Simulation summary

α-cristobalite SiO2(101) surface with 4.9 single silanol groups per nm², C atom (in a molecule with no bond to the surface; bonded to H and 2 N) of intact adsorbed imidazole, coverage = 0.61/nm2; PBEsol ΔSCF on r2SCAN+rVV10 geometries (remark: its lab check passed, but had no case like this); core-level C 1s binding energy (from the vacuum level of the adsorbate-free surface, calibrated to one measured line): 291.81 eV
p(2×2)-O/Ir(111) (0.25 ML, fcc hollow), C atom (in C2H3O; bonded to 3 H and C) of reacted acetic acid (split into C2H3O (on Ir and O) and OH (on Ir)), coverage = 0.98/nm2; PBEsol ΔSCF on r2SCAN+rVV10 geometries (remark: other products may be lower); core-level C 1s binding energy (from the Fermi level, calibrated to one measured line): 284.63 eV
amorphous HfO2 with a surface OH density of 6.7 nm⁻², C atom (in C5HF6O2; bonded to O and 2 C; one of 2 alike) of reacted hexafluoroacetylacetone (enol) (split into C5HF6O2 (on Hf) and H (on O)), coverage = 0.84/nm2; HSE06 ΔSCF on r2SCAN+rVV10 geometries (remark: its lab check passed, but had no case like this; one small patch, and a learned potential made the glass; other products may be lower; less sure, as electrons probably drifted into a level that the hole pulls down); core-level C 1s binding energy (from the vacuum level of the adsorbate-free surface, calibrated to one measured line): 292.26 eV
amorphous Al2O3 with a surface OH density of 7.2 nm⁻², C atom (in C12H33HfN4; bonded to 3 H and C; 1.1 Å above the adsorbate-free surface's top heavy atom) of reacted Hf(NEtMe)4 (turned into C12H33HfN4 (with H from the slab, on O)), coverage = 0.45/nm2; PBEsol ΔSCF on r2SCAN+rVV10 geometries (remark: its lab check passed, but had no case like this; one small patch, and a learned potential made the glass; the surface is metastable, as it has a lower form; other products may be lower); core-level C 1s binding energy (from the vacuum level of the adsorbate-free surface, calibrated to one measured line): 290.35 eV
bare C54-TiSi2(001), C atom (bonded to 3 H and N; one of 2 alike) of intact adsorbed SiMe3(NMe2), coverage 0.64 per nm²; PBEsol ΔSCF on r2SCAN+rVV10 geometries (remark: its lab check passed, but had no case like this; the thin slab distorts; the surface is metastable, as it has a lower form; a bond of the surface opens); core-level C 1s binding energy (from the Fermi level, calibrated to one measured line): 286.14 eV
gaseous methoxo(methyl)bis(methylcyclopentadienyl)hafnium (Hf(MeCp)2Me(OMe)), C atom (bonded to 3 H and Hf), isolated molecule; r2SCAN ΔSCF on r2SCAN+rVV10 geometries (remark: its lab check passed, but lacked some of these elements); core-level C 1s binding energy (from the vacuum level, calibrated to one measured line): 288.18 eV; core-level C 1s binding-energy shift (relative to C bonded to 4 H in gaseous CH4): -2.66 eV; initial-state part of the C 1s shift (relative to C bonded to 4 H in gaseous CH4): -1.13 eV; final-state (screening) part of the C 1s shift (relative to C bonded to 4 H in gaseous CH4): -1.53 eV
bare (110)-oriented tungsten surface, C atom (in C8H10O2Ru; bonded to O and Ru, and to 3 W of the surface; C-O 1.31 Å, C-Ru 2.03 Å, C-surface W 2.19 to 2.33 Å) of reacted tricarbonyl(2,3-dimethylbutadiene)ruthenium (split into C8H10O2Ru (on W) and CO (on W)), coverage = 0.88/nm2; RPBE ΔSCF on r2SCAN+rVV10 geometries (remark: its lab check passed, but had no case like this; other products may be lower); core-level C 1s binding energy (from the Fermi level, calibrated to one measured line): 284.88 eV
bare Si(100), with buckled dimers (p(2×2)), C atom (bonded to 3 H and C; C-C 1.53 Å; one of 2 alike) of intact adsorbed GaEt3, coverage 0.85 per nm²; PBEsol ΔSCF on r2SCAN+rVV10 geometries (remark: its lab check passed, but had no case like this; at best metastable, as a reacted form is lower); core-level C 1s binding energy (from the vacuum level of the adsorbate-free surface, calibrated to one measured line): 288.90 eV
Mo(110) surface with a 1/2 ML (2×1) oxygen overlayer in threefold sites, C atom (bonded to 3 H and N; C-N 1.45 Å) of intact adsorbed HfCp(NMe2)3, coverage = 0.89/nm2; r2SCAN ΔSCF on r2SCAN+rVV10 geometries (remark: its lab check passed, but had no case like this; at best metastable, as a reacted form is lower; the hole is probably overscreened in this small cell); core-level C 1s binding energy (from the Fermi level, calibrated to one measured line): 285.11 eV
Ru(0001), with a quarter layer of O in hcp hollows (2×2), C atom (bonded to 3 H and Pt; one of 2 alike) of intact adsorbed Pt(MeCp)Me3, coverage 0.99 per nm²; RPBE ΔSCF on r2SCAN+rVV10 geometries (remark: its lab check passed, but had no case like this; partly dissociated, with a bond stretched by over 18%); core-level C 1s binding energy (from the Fermi level, calibrated to one measured line): 283.97 eV
bare, unpassivated (110) RuAl, C atom (in C8H12Pt; bonded to H, 2 C and Pt) of reacted Pt(MeCp)Me3 (split into C8H12Pt (on Al and Ru), CH3 (on Al and Ru) and H (on Ru)), coverage = 1.00/nm2; PBEsol ΔSCF on r2SCAN+rVV10 geometries (remark: its lab check passed, but had no case like this; other products may be lower); core-level C 1s binding energy (from the Fermi level, calibrated to one measured line): 284.10 eV
(0001) face of beta-Si3N4 bearing 6.0 NH2 and 6.0 NH species per square nanometre, C atom (bonded to 3 F and C; C-F 1.34 to 1.35 Å, C-C 1.53 Å) of intact adsorbed hexafluoroacetylacetone (enol), coverage = 0.67/nm2; PBEsol ΔSCF on r2SCAN+rVV10 geometries (remark: its lab check passed, but had no case like this; at best metastable, as a reacted form is lower; less sure, as electrons probably drifted into a level that the hole pulls down); core-level C 1s binding energy (from the vacuum level of the adsorbate-free surface, calibrated to one measured line): 295.40 eV
bare (111)-oriented rhodium surface, C atom (in C5H5; bonded to H and 2 C, and to Rh of the surface; one of 5 alike) of reacted MgCp2 (split into C5H5Mg (on Rh) and C5H5 (on Rh)), coverage = 1.01/nm2; PBEsol ΔSCF on r2SCAN+rVV10 geometries (remark: its lab check passed, but had no case like this; other products may be lower); core-level C 1s binding energy (from the Fermi level, calibrated to one measured line): 284.18 eV
bare NiAl(110), C atom (bonded to 3 H and N; one of 6 alike) of intact adsorbed HfCp(NMe2)3, coverage 1.08 per nm²; RPBE ΔSCF on r2SCAN+rVV10 geometries (remark: its lab check passed, but had no case like this; the hole is probably overscreened in this small cell); core-level C 1s binding energy (from the Fermi level, calibrated to one measured line): 285.76 eV